{"compound": "Mo2SnS5Te", "space_group": "P3m1, no. 156", "method": "HSE06+D3(BJ)", "remark": "doubtful: it includes the strain energy of another functional's geometry", "formation energy [eV/atom]": -0.6}